Compound, Space group, Theory, Result
Hf2Nb2C3, C2/m, r²SCAN, single-crystal elastic constant C11 379 GPa; single-crystal elastic constant C12 119 GPa; single-crystal elastic constant C13 144 GPa; single-crystal elastic constant C22 431 GPa; single-crystal elastic constant C23 103 GPa; single-crystal elastic constant C33 426 GPa
Fe2Mn13, "P-1, #2", r²SCAN, Bader partial charge averaged over Mn sites 0.04 e; Bader partial charge averaged over Fe sites -0.27 e
cubic antiperovskite Mg3NSb, -, r²SCAN + SOC, spin-orbit splitting energy Δ0 of the valence band 0.45 eV; magnitude of the valence-band spin splitting 0.00 meV; spin-splitting coefficient αVB 0.00 eV Å; magnitude of the conduction-band spin splitting 0.00 meV; spin-splitting strength α in the conduction band 0.00 eV Å
Ac4O19Tc6, "I23, #197", r²SCAN, total DOS at the Fermi energy calculated with SOC 0.16 per eV per atom
Cs2PdF4, P4/mmm, r²SCAN, NN Pd–F separation 1.97 Å; NN Cs–F separation 3.08 Å
FeGeV2, "Ama2, #40", r²SCAN, net spin moment 0.00 μB per atom
CaIr2Zn4, "I4/mmm, #139", r²SCAN, unscreened plasma energy of the conduction electrons 4.54 eV; lowest principal unscreened plasma frequency 4.01 eV; position of the lowest plasmon resonance 14.63 eV; Q_LSP (−ε′/ε″) at 633 nm 0.56; percentage of solar radiation absorbed by an opaque slab 37 %; luminous transmittance T_lum for a 10 nm thin film 45 %
B2BiFO4, "P32, #145", r²SCAN, hole effective mass in the ab plane 4.9 m_0; hole effective mass along [001] 12 m_0
C12H12CrO6, "R3c, #161", r²SCAN+rVV10, hole effective mass along [001] 30 m_0
InLa3Sb, "Fmmm, #69", r²SCAN+rVV10, number of electrons in occupied 5d states per La atom 2.2; centroid of the occupied La 5d PDOS (EF = 0) -1.77 eV; number of electrons in occupied 4f states per La atom 0.2; centroid of the occupied La 4f PDOS (EF = 0) -1.26 eV; number of electrons in occupied 5s states per In atom 1.1; centroid of the occupied In 5s PDOS (EF = 0) -5.45 eV
ThFe4Al8, I4/mmm, r²SCAN, compression modulus 118 GPa
La2NiPd3Ga2, P3m1, r²SCAN, unscreened plasma energy of the conduction electrons 4.73 eV; lowest principal unscreened plasma frequency 3.26 eV; position of the lowest plasmon resonance 12.25 eV; Q_LSP (−ε′/ε″) at 633 nm 0.08; percentage of solar radiation absorbed by an opaque slab 40 %; luminous transmittance T_lum for a 10 nm thin film 36 %
Al2Co2La5, "Pbam, #55", r²SCAN, volume 25.6 Å³/atom
γ-N3Nb4, "I4/mmm, #139", r²SCAN, single-crystal elastic constant C11 640 GPa; single-crystal elastic constant C12 115 GPa; single-crystal elastic constant C13 149 GPa; single-crystal elastic constant C33 605 GPa; single-crystal elastic constant C44 104 GPa; single-crystal elastic constant C66 137 GPa
C11H9Cl2N3O5, P-1, HSE06, computed direct band gap 3.55 eV; computed band gap including spin-orbit coupling 3.55 eV
Pd9V2Zr, "R-3m, #166", r²SCAN, unscreened plasma frequency 3.13 eV; √⟨v_F²⟩ 3.15 ×10⁵ m/s; figure of merit ρ0λ 17.0 ×10⁻¹⁶ Ω m²; lowest plasma frequency ωp 1.93 eV; Drude plasma energy (maximum over directions) 3.58 eV; product of resistivity and electron mean free path along the most favourable axis 13.2 ×10⁻¹⁶ Ω m²
Ga2LaPd2Y, "P-3m1, #164", r²SCAN, main component Vzz of the EFG tensor at Pd 13.8 ×10²¹ V/m²; palladium electric field gradient (EFG) asymmetry parameter 0.00; magnitude of e²qQ/h at the Pd site 220 MHz; highest NQR transition frequency for Pd 66.0 MHz; main component Vzz of the EFG tensor at Ga 14.1 ×10²¹ V/m²; gallium electric field gradient (EFG) asymmetry parameter 0.00
CFePdSc2, "P4/mmm, #123", r²SCAN, real part of the dielectric function at 633 nm 1.6; ε″(633 nm) 14
Sc5Sn2Si2, Cmce, r²SCAN, Sc 3d projected DOS at the Fermi level (states/eV per Sc atom) 0.44; Sn 5s projected DOS at the Fermi level (states/eV per Sn atom) 0.010; Sn 5p projected DOS at the Fermi level (states/eV per Sn atom) 0.30; Si 3p projected DOS at the Fermi level (states/eV per Si atom) 0.091
FeSc2SiSn, "C2/m, #12", r²SCAN, average QTAIM atomic volume of Sc 12.1 Å3; average QTAIM atomic volume of Fe 16.5 Å3; average QTAIM atomic volume of Sn 32.7 Å3; average QTAIM atomic volume of Si 19.8 Å3
BaN3ReSr, "P63/mmc, #194", r²SCAN + SOC, r²SCAN bandgap including SOC 2.73 eV
Ca2Cu5Zn12, "R-3m, #166", r²SCAN, density of states at the Fermi level 0.30 per eV per atom
Al2Cu3La, "Cmmm, #65", r²SCAN, La 5d projected DOS at the Fermi level (states/eV per La atom) 0.72; La 4f projected DOS at the Fermi level (states/eV per La atom) 0.090; Cu 3d projected DOS at the Fermi level (states/eV per Cu atom) 0.098; Al 3p projected DOS at the Fermi level (states/eV per Al atom) 0.46
BiCe2SbSe2, "P-4m2, #115", r²SCAN+rVV10, size of the spin moment per cerium atom with spin-orbit interaction included 0.99 μB
Sc5RhCu4, P4/mmm, r²SCAN, lightness (L*) 69; a* (CIELAB colour) 7; CIELAB b* 12; CIELAB chroma 13
NaLiTi3O7, Fmmm, r²SCAN + SOC, magnitude of the valence-band spin splitting 0.00 meV; spin-splitting coefficient αVB 0.00 eV Å; magnitude of the conduction-band spin splitting 0.00 meV; spin-splitting strength α in the conduction band 0.00 eV Å
C2In2Nb3Ta, "P3m1, #156", r²SCAN, modulus of rigidity 106 GPa; E 264 GPa; Poisson coefficient 0.25; crystal density 9.40 g/cm³; bulk modulus 173 GPa; A^U 0.09
ScTe6Tl3Y2, "C2/m, #12", r²SCAN+rVV10, conduction-band effective mass along a 0.48 m_0; conduction-band effective mass along b 0.65 m_0; electron effective mass perpendicular to the ab plane 12 m_0
In5SnBi, P4/mmm, r²SCAN, number of electrons in occupied 5s states per In atom 1.3; centroid of the occupied In 5s PDOS (EF = 0) -4.64 eV; number of electrons in occupied 5p states per In atom 1.7; centroid of the occupied In 5p PDOS (EF = 0) -3.60 eV; number of electrons in occupied 5s states per Sn atom 1.6; centroid of the occupied Sn 5s PDOS (EF = 0) -6.55 eV
LaMnSe3, "P21/c, #14", HSE06, computed direct band gap 0.45 eV
Ag2CsF6, "R-3, #148", r²SCAN, computed direct band gap 0.69 eV
La2PuSe4Th, "P2/m, #10", r²SCAN+rVV10, volume 26.9 Å³/atom